DFT results

crystal	space group	case	functional	result	experimental value
ScRuGa2	Fm-3m	-	revPBE	density of electronic states g(E) within roughly 0.2 eV on either side of the Fermi level 0.451 states/eV per atom; average Fermi velocity 5.162 10⁵ m/s	-
PdSn4	Ccce	-	PW91	density of electronic states g(E) within roughly 0.2 eV on either side of the Fermi level 0.380 states/eV per atom	-
fcc Cu	-	-	revPBE	density of electronic states g(E) within roughly 0.2 eV on either side of the Fermi level 0.308 states/eV per atom; average Fermi velocity 10.74 10⁵ m/s	-
HfZrSe<sub>2</sub>Te<sub>2</sub>	-	freestanding sheet, +3.6% biaxial strain in its plane	DFT (LDA)	density of electronic states g(E) within roughly 0.2 eV on either side of the Fermi level 0.137 states/eV per atom; total energy per atom referenced to zero strain 20.26 meV atom⁻¹; mean in-plane 2D stress (positive = tensile) 2.170 N/m	-
B19 WIr	Pmma, No. 51	+3.38% shear strain between [001] and [010]	DFT (LDA)	density of electronic states g(E) within roughly 0.2 eV on either side of the Fermi level 0.626 states/eV per atom; average Fermi velocity 5.699 10⁵ m/s	-
RuPtInSb (ruthenium platinum indium antimonide)	Cm, No. 8	+1.2% biaxial strain in the (001) plane	DFT-r2SCAN	density of electronic states g(E) within roughly 0.2 eV on either side of the Fermi level 0.426 states/eV per atom; total energy per atom referenced to zero strain 4.298 meV atom⁻¹; avg. in-plane stress (+ = tension) 2.908 GPa	-
Sr-In-Sn-Pb compound Sr<sub>2</sub>In<sub>2</sub>SnPb	P3m1, No. 156	-	DFT-r2SCAN	density of electronic states g(E) within roughly 0.2 eV on either side of the Fermi level 0.270 states/eV per atom	-
RuNbO<sub>4</sub> (ruthenium niobium oxide)	I-4m2, No. 119	-	DFT-r2SCAN	density of electronic states g(E) within roughly 0.2 eV on either side of the Fermi level 0.315 states/eV per atom; electron spin polarization in an energy window around E<sub>F</sub> -83.63 %; max. atomic spin moment m<sub>s</sub> 0.631 μ_B; energy relative to the Cmmm phase 92.21 meV atom⁻¹	-
Ir-Rh compound IrRh	P4/mmm, No. 123	-2.25% biaxial strain in the (001) plane, other dimensions held	DFT-PBE	density of electronic states g(E) within roughly 0.2 eV on either side of the Fermi level 1.087 states/eV per atom; average Fermi velocity 6.231 10⁵ m/s; total energy per atom referenced to zero strain 35.23 meV atom⁻¹; avg. in-plane stress (+ = tension) -18.44 GPa	-
Sr<sub>2</sub>TiTaO<sub>6</sub> (strontium titanium tantalum oxide)	P4/mmm, No. 123	-	DFT-PBE	density of electronic states g(E) within roughly 0.2 eV on either side of the Fermi level 0.209 states/eV per atom	-
hcp Ni	P6<sub>3</sub>/mmc, No. 194	-	DFT-r2SCAN	density of electronic states g(E) within roughly 0.2 eV on either side of the Fermi level 1.533 states/eV per atom; electron spin polarization in an energy window around E<sub>F</sub> -81.43 %; max. atomic spin moment m<sub>s</sub> 0.689 μ_B	Ni (fcc, Fm-3m): ordered moment = 0.6 μB (for Ni, 0 K, neutron diffraction)
Ti3V2CN4	R-3m	+2.4% uniaxial strain along [11-20]	DFT-PBE	density of electronic states g(E) within roughly 0.2 eV on either side of the Fermi level 0.498 states/eV per atom	-